First-principles data

compound, functional, log10 of the p-type carrier density in 1/cm³
"Si, doped with 10^17.3 cm⁻³ Ga, grown at 800 °C", "HSE (25% exact exchange in Si, 33% in Ge) defect energies with mass action", 17.24